Computed values

beryllium monoxide (BeO) (F-43m) by PBEsol → ε_s 7.0; vs measured: BeO (P63mc): static permittivity 6.7 (at 1 GHz)
tantalum niobium nitride (Ta2Nb3N5) (P-6m2) by PBEsol → a-axis length 2.930 angstrom, c-axis lattice parameter 14.32 angstrom, volumetric mass density 11.08 g/cm³, average nearest-neighbor distance ⟨d_NN⟩ 2.213 angstrom
PdAg3N (Pm-3m) by HSE06 → lowest optical phonon frequency at Γ (imaginary shown as negative) 92.07 cm^-1
scandium monogermanide (ScGe) (Pnma) by r²SCAN → formation energy -0.90 eV/atom
Rb3NbSeTe3 (R3m), (0001) plane strained biaxially by +2.4% by PBEsol (remark: without LO-TO splitting) → highest optical phonon frequency at Γ 316 cm^-1
SnPb4S2Te3 (Cm) by SevenNet-0 (machine-learned potential) → formation energy -0.44 eV/atom
K2Au2ICl3 (Cm) by HSE06 → electron effective mass 0.48 mₑ
barium lithium gold oxide (Ba2LiAuO4) (P4/mmm) by HSE06 → atomic volume 15.9 Å^3/atom
HfTe4 (P4/mcc) by BEEF-vdW → atomic volume 32.7 Å^3/atom
barium aluminum bismuth antimonide (Ba2Al6BiSb) (Amm2) by PBEsol → atomic volume 25.6 Å^3/atom
intermetallic Y2NiZn (P4/mmm) by PBEsol → bulk modulus B_0 79 GPa
B2PSb (R3m), at 12 GPa by r²SCAN → lowest optical phonon frequency at Γ (imaginary shown as negative) 151.1 cm^-1, mean κ_lat (T = 300 K) 234.2 W m-1 K-1, phonon thermal conductivity perpendicular to the c-axis at 300 K 256.8 W m-1 K-1, κ_ph ∥ c at 300 K 189.2 W m-1 K-1, directionally averaged lattice thermal conductivity at 300 K without isotope scattering 305.3 W m-1 K-1